Simulation summary

SnSi2Ge3 (P3m1, #156) / DFT-PBEsol / lowest optical phonon at the zone centre (negative if imaginary): 33.65 cm⁻¹
AlSBr (C2/m) / rev-vdW-DF2 / lowest optical phonon at the zone centre (negative if imaginary): 41.95 cm⁻¹ / mean lattice thermal conductivity at 300 K: 3.192 W/(m K) / mean lattice thermal conductivity at 300 K with a single isotope of each element: 3.219 W/(m K)
Be2Cd2SSe3 (P3m1, #156) / DFT-PBEsol / lowest optical phonon at the zone centre (negative if imaginary): 27.39 cm⁻¹
MgCs2GeTe4 (I-42m, #121) / DFT-r2SCAN / lowest optical phonon at the zone centre (negative if imaginary): 40.10 cm⁻¹
ZnMg4S3Se2 (R3m, #160) / DFT-r2SCAN / lowest optical phonon at the zone centre (negative if imaginary): 37.60 cm⁻¹ / mean electronic relative permittivity: 4.318 / long-wavelength refractive index (mean over directions): 2.078 / birefringence (extraordinary less ordinary index): -0.042
hcp iridium, +3.6% biaxial strain in the (11-20) plane / PBEsol+SOC / lowest optical phonon at the zone centre (negative if imaginary): 98.36 cm⁻¹
antifluorite dimagnesium carbide, +1.5% biaxial strain in the (001) plane / DFT-r2SCAN / lowest optical phonon at the zone centre (negative if imaginary): 361.4 cm⁻¹ / mean electronic relative permittivity: 7.990 / long-wavelength refractive index (mean over directions): 2.827
TaSi2C3 (P3m1), +2% uniaxial strain along [0001] / DFT-r2SCAN / lowest optical phonon at the zone centre (negative if imaginary): 97.36 cm⁻¹
Mg4HgS2Te3 (R3m, #160) / MACE-MPA-0 (machine-learned potential) / lowest optical phonon at the zone centre (negative if imaginary): 20.82 cm⁻¹
Sn2SSe2Te (P3m1) / r2SCAN+D3(BJ) / lowest optical phonon at the zone centre (negative if imaginary): 23.29 cm⁻¹
zinc-blende InP (F-43m), +2% biaxial strain in the (110) plane / DFT-HSE06 / lowest optical phonon at the zone centre (negative if imaginary): 284.6 cm⁻¹
tetradymite-type Sb2SeTe2 (R-3m) / rVV10 / lowest optical phonon at the zone centre (negative if imaginary): 42.77 cm⁻¹